DFT results

* Tb3CoGaS7 in P6_3: r2SCAN quadrupole coupling size (Ga) 1.31 MHz, highest NQR line (Ga) 0.660 MHz
* TiVS3 in R-3: r2SCAN quadrupole coupling size (V) 0.649 MHz, highest NQR line (V) 0.139 MHz, field gradient Vzz (S) -3.14 ×10²¹ V/m², field gradient's asymmetry (S) 0.21, quadrupole coupling size (S) 5.27 MHz, highest NQR line (S) 2.65 MHz